Simulation summary

At the PBEsol level, neutral interstitial aluminum (Al(i)) in orthorhombic Al1 Pt1 Sc1 (space group #62) (24-atom simulation cell) shows a mean density of states in a window of roughly ±0.4 eV centred on E_F of 0.519 states/eV per atom.

According to HSE06, tin at the aluminum position (Sn(Al)) (next to 7 Ag and 5 Al) in monoclinic Ag5 Al7 (space group #10) (1 of 14 replaced) has a mean density of states in a window of roughly ±0.4 eV centred on E_F of 0.283 states/eV per atom.

According to HISS, a neutral platinum-on-palladium antisite defect (Pt(Pd)) in hexagonal Pd3 Pt3 Ti2 (space group #194) (48-atom simulation cell) has a mean density of states in a window of roughly ±0.4 eV centred on E_F of 0.178 states/eV per atom.

According to r²SCAN, antimony at the silicon position (Sb(Si)) (site 1 of 3) in hexagonal Mg9 Si5 (space group #176) (1 of 10 replaced) has a mean density of states in a window of roughly ±0.4 eV centred on E_F of 0.154 states/eV per atom.

According to HSE06, a neutral nickel vacancy defect (Vac(Ni)) in rhombohedral Ca1 Ni2 Pd1 (space group #166) (36-atom simulation cell) has a mean density of states in a window of roughly ±0.4 eV centred on E_F of 0.244 states/eV per atom, a spin polarisation in the vicinity of the Fermi level of -12.39 %, a total spin magnetic moment of the cell of 10.81 Bohr magnetons and a largest local magnetic moment (spin contribution) of 0.997 Bohr magnetons.

At the HSE06 level, zirconium at the hafnium position (Zr(Hf)) in rhombohedral Hf2 Mg2 Pt3 (space group #166) (1 of 8 replaced) shows a mean density of states in a window of roughly ±0.4 eV centred on E_F of 0.367 states/eV per atom.

At the HSE06 level, a neutral tin vacancy defect (Vac(Sn)) (5-fold site) in tetragonal Ba2 Bi1 Mg4 Sn3 (space group #115) (30-atom simulation cell) (remark: doubtful) shows a mean density of states in a window of roughly ±0.4 eV centred on E_F of 0.258 states/eV per atom.

According to vdW-DF2, a neutral Ge vacancy (site 4 of 12) in SnGe6Si (space group Cm) (32-atom cell) has a mean density of states in a window of roughly ±0.4 eV centred on E_F of 0.170 states/eV per atom.

According to BEEF-vdW, monoclinic Au6 In2 Sn1 (space group #12) has a mean density of states in a window of roughly ±0.4 eV centred on E_F of 0.339 states/eV per atom.

According to PBEsol, hexagonal In3 La3 Pt2 (space group #189) has a mean density of states in a window of roughly ±0.4 eV centred on E_F of 0.648 states/eV per atom.

At the HSE06 level, bismuth at the titanium position (Bi(Ti)) (site 2 of 2) in D024 TiPd3 (space group #194) (1 of 12 replaced) shows a mean density of states in a window of roughly ±0.4 eV centred on E_F of 0.279 states/eV per atom.

At the MS1 level, a neutral Al vacancy (site 2 of 10) in AgAl5 (space group P3m1) (48-atom cell) shows a mean density of states in a window of roughly ±0.4 eV centred on E_F of 0.361 states/eV per atom.

According to r²SCAN, Zn substituting for Au in Mg2RhAu (space group P4/mmm) (1 in 8) has a mean density of states in a window of roughly ±0.4 eV centred on E_F of 0.292 states/eV per atom.

At the PBEsol level, cadmium at the tungsten position (Cd(W)) in D019 WCo3 (space group #194) (1 of 6 replaced) shows a mean density of states in a window of roughly ±0.4 eV centred on E_F of 1.120 states/eV per atom, a total spin magnetic moment of the cell of 0.000 Bohr magnetons, a largest local magnetic moment (spin contribution) of 0.000 Bohr magnetons and a spin polarisation in the vicinity of the Fermi level of -0.28 %.

At the HSE06 level, neutral interstitial lanthanum (La(i)) in monoclinic C1 La6 N2 O3 (space group #12) (36-atom simulation cell) shows a mean density of states in a window of roughly ±0.4 eV centred on E_F of 0.257 states/eV per atom.

At the r²SCAN+rVV10 level, hexagonal Mn1 Ni1 Pd1 (space group #187) shows a mean density of states in a window of roughly ±0.4 eV centred on E_F of 0.606 states/eV per atom, a spin polarisation in the vicinity of the Fermi level of -45.41 % and a largest local magnetic moment (spin contribution) of 3.922 Bohr magnetons.